Simulation summary

Within DFT-r2SCAN, CoNiPt(0 1 0) surface (Cmcm) is found to have an E_vac − E_F of 5.07 eV.

Within r2SCAN+U, MgWO₄ (P1̄) is found to have a net magnetization of 0.00 μB per atom.

Within DFT-r2SCAN, LaAgZnTeO₆(1 0 1) surface (P2₁) is found to have a specific surface energy of 0.86 J/m².

Measurements on ZrSi (phase not stated) find a formation enthalpy of -149.5 kJ/mol. ZrSi (I4₁/amd) was studied in DFT-r2SCAN, where its ΔE_f equals -0.97 eV per atom.

NaLaZr2N4 (R-3m) was studied in DFT-HSE06, where its calculated minimum direct band gap equals 2.41 eV, its crystal density equals 5.90 g/cc and its formation energy with respect to competing phases equals 79 meV per atom.

K₂CdZnP₂ (Pmma) (temperature: 300) was studied in r2SCAN+rVV10, where its lattice thermal conductivity κ_L in the c direction at 300 K from the phonon BTE with the r2SCAN functional equals 3.14 W/mK.

Within r2SCANh, LaAgTi2O6 (Pc) is found to have a net magnetization of 0.00 μB per atom.

PbS₂ (P3̄m1) was studied in vdW-DF-cx, where its net magnetization equals 0.00 μB per atom.

Within DFT-HSE06, P₂O₃ (P2₁/c) is found to have a calculated minimum direct band gap of 4.41 eV.

Within r2SCAN, with independent particles, SrOsIrSi₂ (I4̄m2) is found to have a 193 nm k value of the film of 1.80, an index of refraction of the film at 193 nm of 2.00 and a thickness for OD 3 at 193 nm of 59 nm.

Within r2SCAN, quasi-harmonic to first order, NiZr(BO₃)₂ (R3̄) is found to have a r2SCAN-calculated average linear thermal expansivity at T = 300 K of 5.7 10⁻⁶/K, a mean α_L (r²SCAN, 300–1000 K) of 7.1 10⁻⁶/K, a mode-averaged Grüneisen parameter at 300 K calculated with the r²SCAN functional of 1.03 and a r2SCAN thermal pressure coefficient at 300 K of 2.77 MPa/K.

Within r2SCAN+rVV10, LiPo₄Te₃ (Pbam) (no spin) is found to have a ΔE_f of -0.21 eV per atom.

TaRu₃C(1 1 1) surface (Pm3̄m) was studied in r2SCAN+rVV10, where its E_vac − E_F equals 5.18 eV.

BiMnO(PO₄) (P1̄) was studied in r2SCAN+U, where its crystal density equals 5.91 g/cc.

Within r2SCAN+U+rVV10, NiO₂ (Fd3̄m) is found to have a smallest principal effective mass of holes of 6.19 m₀, a hole effective mass in the heaviest direction of 6.19 m₀, an abs(E_v↑ − E_v↓) of 0.00 eV and a splitting between the top two valence bands at the VBM of 0.17 eV.

Sc₂OS (P6₃/mmc) was studied in r2SCAN+rVV10, where its volume equals 14.0 Å³/atom.

Within r2SCAN+rVV10, ScIr₂Ga (Fm3̄m) is found to have a shear elastic modulus of 108 GPa and an E of 279 GPa.

Bi2Ge3Se6 (Cm) was studied in r2SCAN+D4, where its crystal density equals 6.47 g/cc and its formation energy with respect to competing phases equals 39 meV per atom.

Within DFT-r2SCAN, Sr₃V₂WO₉ (P4/mmm) is found to have a mean absorption cross section per unit volume of a small sphere in water at wavelengths from 700 to 1350 nm of 30.3 μm² per μm³ and a mean absorption cross section per unit volume of a small sphere in water at wavelengths from 400 to 700 nm of 8.7 μm² per μm³.

Pb₄Te₃S (R3̄m) was studied in r2SCAN+rVV10, where its bulk elastic modulus equals 48 GPa.

Within r2SCAN+rVV10, Cr₂Te₂Se (R3̄m) is found to have a net magnetization of 0.00 μB per atom.

Within QSGW with the vertex, SiTeSe (C2/m) is found to have a bandgap E_g (QSGW + vertex) of 2.18 eV and a minimum vertical gap E_g,dir at the vertex-corrected QSGW level of 2.45 eV.

Within DFT-r2SCAN, Cs2SnBr2F2 (Pnma) is found to have a shear elastic modulus of 5 GPa and an E of 13 GPa.

The (11-20) surface of KVCl6 (R-3) was studied in r2SCAN+rVV10, where its VBM depth below vacuum equals 7.56 eV.